DFT results

* In<sub>2</sub>O<sub>3</sub> with an amorphous structure, O atom (bonded to 4 In; 3.82 Å from the defect) at an O vacancy (charge 0; the missing O was bonded to 3 In; nearest metals In at 1.9 Å, In at 2.4 Å, In at 3.1 Å, In at 3.7 Å and In at 3.8 Å): DFT (r2SCAN) (remark: such values missed their lab check; a learned potential made the glass; the structure isn't a minimum in HSE06; it may ionize in a larger cell; includes a lasting rearrangement of the glass; the sign means little, as η is near 1) ¹⁷O NMR quadrupolar coupling parameter C_Q 2.68 MHz, electric field gradient asymmetry parameter 0.97
* the reaction SiH4* → SiH3* + H* on Ni/Si-terminated NiSi(010) (axes b < a < c): harmonic transition-state theory on rev-vdW-DF2 (remark: this method missed its lab check on barriers) log10(k<sub>1</sub>/s⁻¹), forward step, T = 200 °C 12.1, log10(k<sub>1</sub>/s⁻¹), forward step, T = 300 °C 12.3, log10(k<sub>1</sub>/s⁻¹), forward step, T = 400 °C 12.4, log10 of the reactive uptake coefficient per gas-surface collision at T = 300 °C 0.0
* methylated a-SiO<sub>2</sub> representing SiOCH, with surface densities of 2.8 nm⁻² for Si-CH<sub>3</sub> and 1.4 nm⁻² for OH, bis(tert-butylimido)bis(dimethylamido)molybdenum adsorbed, 1.45 nm² cell, gas at 10 Pa: transition-state theory on rev-vdW-DF2//r2SCAN+rVV10 (remark: not checked against measurements; one patch of a glass that a learned potential made; the slab may have a lower form) log10(θ) at adsorption-desorption equilibrium for the intact molecule, 250 °C, reactions ignored -7.7
* Si dangling bond backed by two Si and one Ge near the interface of the HfO<sub>2</sub>/SiO<sub>2</sub> stack on Si<sub>0.75</sub>Ge<sub>0.25</sub>(001) strained to Si, 0.4 Å into the Si0.75Ge0.25 from interface 1, the upper (001) face of Si0.75Ge0.25 against SiO2, total charge +1, reaction: Si-H + H on an anion → bare Si + H2: hybrid DFT (HSE06) (remark: one path at one site in one model; this method missed its lab check) reverse barrier 0.85 eV
* second transition state in the aqueous cleavage of the Si-Cl bond of Si(OSiH3)(OH)2-Cl (a cluster model of SiO2 with leftover Cl) by F⁻, 3 further explicit waters, etchant at 1 mol/L, associative path; at this point: Si-Cl breaks: ωB97M-V/SMD//B3LYP-D4 Wiberg index of the scissile Si–Cl bond to the leaving group 0.34, IAO partial charge of the central Si 1.88 e, net atomic charge of the leaving Cl from IAO population analysis -0.71 e
* zinc-blende GaAs (space group F-43m), B on Ga's site next to interstitial H, in its lowest form at each charge: DFT (r2SCAN) algebraically smallest eigenvalue of P<sub>ij</sub>, the elastic dipole tensor, in the +1 charge state with E<sub>F</sub> at the valence-band edge (positive if the crystal expands) -5.4 eV, intermediate principal component of the defect elastic dipole in charge state +1, Fermi energy at the valence-band maximum, positive for a defect that expands the host -5.4 eV, P<sub>1</sub> in the +1 charge state for E<sub>F</sub> = E<sub>v</sub> (elastic dipole principal values ordered P<sub>1</sub> ≥ P<sub>2</sub> ≥ P<sub>3</sub>, positive for dilatation of the crystal) -0.5 eV
* polar orthorhombic (Pca21) ZrO2 with Al on 6.25% of the cation sites and compensating vacancies on 1.56% of the O sites, with the dopants filling adjacent cation planes in turn, normal to the polar phase's b axis, stress-free, Zr30Al2O63 cell, single domain, axis 1 the long one and 3 along the polarization as counted from fluorite: hybrid DFT (HSE06) (remark: not checked against measurements) e33 -1.57 C/m², e31 -2.19 C/m², e32 -1.70 C/m², e15 -0.30 C/m², e24 0.74 C/m²
* lone Al ad-atom directly on NiAl(110), with no layer in between: transition-state theory on RPBE with r2SCAN+rVV10's prefactor (remark: the same calculation in r2SCAN+rVV10 missed its lab check on barriers; the prefactor is assumed, and may be tenfold off) jump rate per path along the easiest diffusion direction at 25 °C 3.5e+08 s⁻¹, jump rate per path along the easiest diffusion direction at 100 °C 2.3e+09 s⁻¹, jump rate per path along the easiest diffusion direction at 250 °C 2e+10 s⁻¹, jump rate per path along the easiest diffusion direction at 400 °C 6.4e+10 s⁻¹